Calculated properties

O substituting for N in a TiN(111)/monoclinic HfO₂(001)/TiN(111) stack, interface 1, 0.8 Å from the electrode's outermost plane, site with 6 Ti neighbours, 6.3×10¹³ per cm² by r2SCAN (remark: one site in one model; the defect moves or rebonds away from this site) => length of the O atom's shortest bond, to Ti 1.91 Å, Bader charge of the O atom -1.37 e
interstitial O in a stack of orthorhombic Hf0.5Zr0.5O2 between TiN(111) electrodes with 5.6 more O per nm², at a depth of 2.6 Å into the electrode from interface 1, 6.3×10¹³ cm⁻² by r2SCAN (remark: one site in one model) => length of the O atom's shortest bond, to Ti 1.91 Å, Bader charge of the O atom -1.19 e